Computed values

We ran DFT (PBEsol) on Heusler MnRh2Ge (space group Fm-3m) and found that its average DOS within approximately ±0.2 eV of the Fermi level is 0.534 states/eV per atom, its Fermi-surface average of v_F is 3.719 10⁵ m/s, its spin polarization around the Fermi energy is 4.51 % and its maximum local spin moment is 3.525 μ_B.

When Co2Pt3PdNi2 (space group Pmm2) is calculated with revTPSS, the average DOS within approximately ±0.2 eV of the Fermi level is 1.106 states/eV per atom, the spin polarization around the Fermi energy is -60.81 % and the maximum local spin moment is 2.004 μ_B.

We ran DFT (PBEsol) on titanium disulphide (TiS2) (space group P42/nmc) (pressurized to 8 GPa) (remark: doubtful) and found that its average DOS within approximately ±0.2 eV of the Fermi level is 0.108 states/eV per atom.

We ran DFT (PBE) on Zr2Tl3Al3 (space group P-4m2) and found that its average DOS within approximately ±0.2 eV of the Fermi level is 0.513 states/eV per atom.

When Li3Hg (space group Fm-3m) is calculated with PBE+D3(BJ), the average DOS within approximately ±0.2 eV of the Fermi level is 0.394 states/eV per atom and the Fermi-surface average of v_F is 8.221 10⁵ m/s.

When WNbS4 (space group P-6m2) (at the lattice parameters of WReS4) is calculated with rev-vdW-DF2, the average DOS within approximately ±0.2 eV of the Fermi level is 0.417 states/eV per atom.

When Pd3AlPb2I2 (space group Imm2) is calculated with DFT-LDA, the average DOS within approximately ±0.2 eV of the Fermi level is 0.325 states/eV per atom.

We ran SCAN on MoReS4 (space group P-6m2) and found that its average DOS within approximately ±0.2 eV of the Fermi level is 0.574 states/eV per atom.

We ran r2SCAN meta-GGA on NaSn3 (space group Pm-3m) (remark: doubtful) and found that its average DOS within approximately ±0.2 eV of the Fermi level is 0.424 states/eV per atom and its Fermi-surface average of v_F is 7.500 10⁵ m/s.

We ran DFT (PBE) on Li2MgIn (space group Fm-3m) and found that its average DOS within approximately ±0.2 eV of the Fermi level is 0.300 states/eV per atom and its Fermi-surface average of v_F is 10.20 10⁵ m/s.

We ran optB88-vdW on NbSnS3Se (space group P3m1) and found that its average DOS within approximately ±0.2 eV of the Fermi level is 0.423 states/eV per atom.

When PtCu4 (space group R-3m) is calculated with DFT (PBEsol), the average DOS within approximately ±0.2 eV of the Fermi level is 0.335 states/eV per atom.

We ran WC on ordered Hf0.25Ti0.75Si (space group Pm) and found that its average DOS within approximately ±0.2 eV of the Fermi level is 0.299 states/eV per atom.

When Pt3SeS5 (space group P3m1) is calculated with rev-vdW-DF2, the average DOS within approximately ±0.2 eV of the Fermi level is 0.055 states/eV per atom.

When lanthanum hexaboride (LaB6) (space group Pm-3m) is calculated with DFT (PBE), the average DOS within approximately ±0.2 eV of the Fermi level is 0.131 states/eV per atom.

We ran DFT-LDA on AuO2F6 (space group P-1) and found that its average DOS within approximately ±0.2 eV of the Fermi level is 0.869 states/eV per atom.